Calculated properties

clean Si(001)-(2×1), reaction PH3(g) → PH2* + H* (dissociative adsorption; PH2 goes to the Si atom and H to the Ge atom) at the two atoms of one dimer (bare Si and bare Ge), 2.36 nm² slab cell
functional: r2SCAN+rVV10
ZPE shift of the forward reaction barrier, from the adsorbed state: -0.11 eV
ZPE(TS) − ZPE(separated reactants): -0.01 eV
zero-point vibrational contribution to ΔE_ads in the pre-reaction state: 0.10 eV
zero-point energy correction to the reaction energy from the separated reactants to the product: 0.05 eV

orthorhombic antipolar ZrO2 (space group No. 61, Pbca) containing lutetium on 3.12% and niobium on 3.12% of its cation sites, fully relaxed, single Zr30LuNbO64 SQS
functional: r2SCAN+rVV10
effective CN of Lu: 6.9
average bond distance of Lu to its bonded neighbors: 2.234 Å
effective CN of Zr: 6.8
average bond distance of Zr to its bonded neighbors: 2.149 Å
effective CN of Nb: 6.6
average bond distance of Nb to its bonded neighbors: 2.051 Å

CH3NC* dissociation to CH2NC* + H* at the (111) surface of molybdenum
functional: harmonic transition-state theory on RPBE//rev-vdW-DF2
log10(k1/s⁻¹), forward step, T = 200 °C: 4.8
log10(k1/s⁻¹), forward step, T = 300 °C: 6.1
log10(k1/s⁻¹), forward step, T = 400 °C: 7.1
log10 of the reverse rate constant in s⁻¹ at 300 °C, per site at unit coverages: 5.7

Ag2ScAl (space group Fm-3m)
functional: r2SCAN+SOC + Boltzmann transport
remark: the same calculation in r2SCAN missed its lab check
electron mean free path at 295 K, ρλ/ρph: 7.99 nm
current-weighted average mean free path of electrons at 295 K: 8.65 nm

oxidative addition reaction Ni(CO)3 + Si2H6 → Ni(SiH3)2(CO)3 in the gas phase
functional: CCSD(T)//ωB97X-D3(BJ)
remark: the same calculation in ωB97M-V missed its lab check on transition metals' reaction enthalpies; the bond is only partly broken in the product
ΔHr(T = 298 K): -38.3 kJ mol⁻¹

SiMe4 adsorbed on Ru(0001), with a quarter layer of O in hcp hollows (2×2), coverage 0.99 per nm², intact
functional: rev-vdW-DF2
remark: not checked against measurements
adsorption energy E_ads (negative = exothermic): -0.65 eV

the reaction AlCl3* → AlCl2* + Cl* on Rh(211)
functional: optB88-vdW//rev-vdW-DF2
remark: this method puts whole depositions too far uphill
ΔE_rxn (species adsorbed separately): -0.38 eV

nickel grain-boundary diffusion along the CSL Σ5 (210)[001] symmetric tilt boundary in face-centred cubic copper
functional: r2SCAN
remark: this method missed its lab check
Q = E_f + Em along [1-20] (E_f = 0 if no defect must form): 0.98 eV

O dopant in an interstitial position at the Σ5 [001](310) symmetric tilt grain boundary in RuAl of CsCl type, one impurity atom per 0.84 nm²
functional: PBEsol
remark: not checked against measurements
segregation energy at the most stable site, relative to an interstitial site in bulk RuAl (negative = favourable): -1.73 eV

bare CoSi2(111), ending in a Si-Co-Si trilayer, O atom (bonded to C and Si) of intact adsorbed Si(OEt)4, coverage 0.91 per nm²
functional: r2SCAN ΔSCF on r2SCAN+rVV10 geometries
remark: not checked against measurements
initial-state part of the O 1s shift (relative to O bonded to C and Si in gaseous Si(OEt)4, after adding the adsorbate-free surface's work function): 1.79 eV

a free-standing (010) film of 4 cation layers cut from non-polar orthorhombic (Pbcn) Hf0.5Zr0.5O2, indexed on a 4.9 × 5.7 × 5.2 Å cell, Hf and Zr in alternate planes, bare
functional: r2SCAN+rVV10
remark: not checked against measurements
avg. O bond length (O CN = 2, lower-E_vac side): 2.02 Å
average Bader charge QB of oxygen with 2 neighbouring cations at the face where the vacuum level is lower: -1.28 e
avg. O bond length (O CN = 3, lower-E_vac side): 2.08 Å
average Bader charge QB of oxygen with 3 neighbouring cations at the face where the vacuum level is lower: -1.32 e

RhAl (space group Pm-3m), free-standing (100) nanofilm (thickness 0.45 nm), 3 atomic planes thick, aluminum outermost on each side
functional: RPBE on rescaled r2SCAN geometries
remark: the relaxation wasn't fully converged; functionals differ widely on its moments
g(EF), electronic density of states per atom at the Fermi level: 0.893 states/(eV atom)